DFT results

Within r2SCAN+U, Rb$_{2}$TlMn$_{2}$F$_{7}$ (No. 139) is found to have an average volume per atom of 16.7 Å^3/atom.

Within r2SCAN, Li$_{2}$CaHgCl$_{6}$ (No. 146) is found to have a distance to the convex hull of 33 meV per atom, a cohesive energy E$_{c}$ of 3.21 eV per atom, a mass per unit volume of 3.41 g/cc and an E$_{form}$ (SOC) of -1.853 eV per atom.

Within r2SCAN, RbTl2In3F12 (R-3m) is found to have an average volume per atom of 18.6 Å^3/atom.

Ni$_{2}$RhBi$_{4}$ (No. 12) was studied in r2SCAN, where its wavelength of the dip in reflectivity equals 460 nm and its reflectance at the dip equals 54 %.

Within r2SCAN, V$_{2}$FeNi$_{6}$ (No. 12) is found to have a number of electrons in occupied 3d states per V atom of 4.0, a centre of gravity of the occupied V 3d states with respect to the Fermi energy of -2.50 eV, a number of electrons in occupied 3d states per Fe atom of 6.7, a centre of gravity of the occupied Fe 3d states with respect to the Fermi energy of -2.96 eV, a number of electrons in occupied 3d states per Ni atom of 8.8 and a centre of gravity of the occupied Ni 3d states with respect to the Fermi energy of -2.26 eV.

Zr$_{2}$NiSn (No. 11) was studied in r2SCAN, where its real relative permittivity (n² − k²) at 633 nm equals 2.5 and its imaginary permittivity ε″ at 633 nm equals 13.

LaRh2In4 (Pnma) was studied in r2SCAN, where its lanthanum 5d density of states at the Fermi energy per eV per lanthanum atom equals 0.81, its lanthanum 4f density of states at the Fermi energy per eV per lanthanum atom equals 0.090, its rhodium 4d density of states at the Fermi energy per eV per rhodium atom equals 0.61, its indium 5s density of states at the Fermi energy per eV per indium atom equals 0.051 and its indium 5p density of states at the Fermi energy per eV per indium atom equals 0.44.

Within r2SCAN, Ti4IrZn (P4/mmm) is found to have a ρλ product along the least favorable axis of 35.7 ×10⁻¹⁶ Ω m².

Within r2SCAN+rVV10, C5H6CdCl3N3O2 (C2/c) is found to have a cadmium electric field gradient (V$_{zz}$) of -4.20 ×10²¹ V/m² and a Cd quadrupolar asymmetry parameter η$_{Q}$ of 0.95.

HfPdPtAl (No. 216) was studied in r2SCAN, where its nearest-neighbour bond length d(Hf–Pd) equals 2.77 Å, its nearest-neighbour bond length d(Hf–Pt) equals 2.77 Å and its nearest-neighbour bond length d(Pd–Al) equals 2.77 Å.

Ca$_{2}$Ag$_{5}$Zn (No. 63) was studied in r2SCAN, where its density of states at the Fermi level equals 0.36 per eV per atom.

Within r2SCAN, LaPdAgZn (No. 160) is found to have a Bader partial charge averaged over La sites of 1.53 e, a Bader partial charge averaged over Pd sites of -0.99 e, a Bader partial charge averaged over Ag sites of -0.64 e and a Bader partial charge averaged over Zn sites of 0.10 e.

Mn2Pd8Te (Immm) was studied in r2SCAN, where its manganese electric field gradient (V$_{zz}$) equals -0.83 ×10²¹ V/m², its Mn quadrupolar asymmetry parameter η$_{Q}$ equals 0.67, its Mn quadrupolar coupling constant C$_{Q}$ (absolute value) equals 6.65 MHz, its highest-frequency Mn NQR line equals 1.86 MHz, its tellurium electric field gradient (V$_{zz}$) equals 10.0 ×10²¹ V/m² and its Te quadrupolar asymmetry parameter η$_{Q}$ equals 0.84.

Within HSE06, Na$_{2}$UGeO$_{6}$ (No. 84) is found to have a calculated direct gap E$_{g}$^dir of 4.47 eV, a calculated electronic band gap E$_{g}$ with SOC included of 4.18 eV and a calculated SOC-corrected minimum direct gap of 4.18 eV.

Sc2PdIn (P4/mmm) was studied in r2SCAN, where its lightness (L*) equals 74, its a* equals 1, its b* coordinate in CIELAB colour space equals 8 and its CIELAB chroma C* equals 8.

Within r2SCAN, CaLaN$_{4}$ (No. 5) is found to have an imaginary part of the interband dielectric function at 0.5 eV of 59, an imaginary part of the interband dielectric function at 0.75 eV of 14, an imaginary part of the interband dielectric function at 1 eV of 5.2, an imaginary part of the interband dielectric function at 1.25 eV of 2.3, an imaginary part of the interband dielectric function at 1.5 eV of 1.3 and an imaginary part of the interband dielectric function at 2 eV of 0.67.

Within r2SCAN, BaZnIrO$_{5}$ (No. 15) is found to have a barium electric field gradient (V$_{zz}$) of 17.2 ×10²¹ V/m², a Ba quadrupolar asymmetry parameter η$_{Q}$ of 0.48, a Ba quadrupolar coupling constant C$_{Q}$ (absolute value) of 98.1 MHz, a highest-frequency Ba NQR line of 50.9 MHz, a zinc electric field gradient (V$_{zz}$) of 2.71 ×10²¹ V/m² and a Zn quadrupolar asymmetry parameter η$_{Q}$ of 0.39.

Sc$_{6}$CoAs$_{2}$ (No. 189) was studied in r2SCAN, where its wavelength of the dip in reflectivity equals 440 nm and its reflectance at the dip equals 36 %.

Within r2SCAN, SrVCoAs$_{2}$ (No. 119) is found to have a strontium 4d density of states at the Fermi energy per eV per strontium atom of 0.039, a vanadium 3d density of states at the Fermi energy per eV per vanadium atom of 0.98, a cobalt 3d density of states at the Fermi energy per eV per cobalt atom of 1.01, an arsenic 4s density of states at the Fermi energy per eV per arsenic atom of 0.007 and an arsenic 4p density of states at the Fermi energy per eV per arsenic atom of 0.064.

yttrium pentaphosphate (No. 1) was studied in r2SCAN, where its hole effective mass at 7° from the normal to the bc plane equals 16 m0 and its hole effective mass along a direction 9° from [01$\bar{1}$] equals 43 m0.

CaMg$_{2}$In$_{2}$ (No. 139) was studied in r2SCAN, where its ρλ product along the least favorable axis equals 30.4 ×10⁻¹⁶ Ω m².

Within r2SCAN, Sr2PdAu3 (Pmm2) is found to have a G-modulus of 17.9 GPa, a Young modulus of 48.8 GPa, a Poisson's coefficient ν of 0.36, a mass per unit volume of 9.64 g/cc, a hydrostatic bulk modulus of 52.2 GPa and a universal anisotropy index A^U of 1.1.

Within r2SCAN, α-pentatantalum trisilicide is found to have a G-modulus of 146 GPa, a Young modulus of 361 GPa, a Poisson's coefficient ν of 0.24, a mass per unit volume of 13 g/cc, a hydrostatic bulk modulus of 230 GPa and a universal anisotropy index A^U of 0.04. Measurements on it find a density of 13.06 g/cm³ (given as specific gravity).

Bi2ZnO6 (P42/mnm) was studied in r2SCAN, where its ratio of bulk to shear moduli (K/G) equals 2.47, its speed of sound (longitudinal) equals 5.22 km s⁻¹, its shear sound velocity equals 2.68 km s⁻¹, its Debye velocity equals 3.00 km s⁻¹, its Debye temp. equals 382 K and its minimal lattice thermal conductivity (k$_{min}$) equals 1.1 W/mK.

Within r2SCAN, Ca$_{2}$EuRuO$_{6}$ (No. 7) is found to have a conduction-band density-of-states effective mass of 12 m0, an effective DOS N$_{c}$ (T = 300 K) of 9.8e+20 per cm³, a ΔE to next CB (same spin) of 0.00 eV, a m$_{h}$ of 7.9 m0, a m$_{h}$* (DOS) of 6.4 m0 and an effective density of states at the valence band edge at 300 K of 4.1e+20 per cm³.

Sc$_{6}$IrCu$_{2}$ (No. 71) was studied in r2SCAN, where its number of electrons in occupied 3d states per Sc atom equals 1.9, its centre of gravity of the occupied Sc 3d states with respect to the Fermi energy equals -1.47 eV, its number of electrons in occupied 5d states per Ir atom equals 8.1, its centre of gravity of the occupied Ir 5d states with respect to the Fermi energy equals -2.85 eV, its number of electrons in occupied 3d states per Cu atom equals 9.7 and its centre of gravity of the occupied Cu 3d states with respect to the Fermi energy equals -3.55 eV.

Ta$_{2}$Mo (No. 139) was studied in r2SCAN, where its number of electrons in occupied 5d states per Ta atom equals 3.9, its centre of gravity of the occupied Ta 5d states with respect to the Fermi energy equals -1.91 eV, its number of electrons in occupied 4d states per Mo atom equals 5.4 and its centre of gravity of the occupied Mo 4d states with respect to the Fermi energy equals -1.95 eV.

C14H8N2 (C2/c) was studied in r2SCAN+rVV10, where its avg. Bader vol. (C) equals 10.5 Å3, its avg. Bader vol. (H) equals 5.9 Å3 and its avg. Bader vol. (N) equals 21.5 Å3.

BaN (No. 12) was studied in r2SCAN+rVV10, where its calculated energy gap equals 0.00 eV.

Hf$_{6}$MnGe$_{2}$ (No. 189) was studied in r2SCAN, where its Curie temperature (Tc) equals 315 K, its magnetic transition temperature from mean-field theory (MFT) equals 505 K, its asymptotic Curie temperature equals 505 K and its bandwidth of spin-wave excitations equals 182 meV.

SrLaNi2P2 (P-3m1, trigonal) was studied in r2SCAN, where its imaginary part of the interband dielectric function at 3 eV equals 7.8 and its imaginary part of the interband dielectric function at 5 eV equals 5.6.

Within r2SCAN+rVV10, Ag$_{3}$SiSe$_{4}$ (No. 31) is found to have a density of states at the Fermi level of 0.58 per eV per atom.